DFT results

DFT-PBEsol predicts that the potassium strontium lanthanum oxide K₂Sr₃La₂O₇ in #71 (under uniaxial strain of -1.2% in the [100] direction) has a cell volume per atom of 18.0 Å3/atom.
optB88-vdW predicts that B2AsSb in R3m (-1% uniaxial strain along [0001]) has a strain energy per atom of 1.363 meV/atom and a uniaxial stress σ (positive in tension) of -2.654 GPa.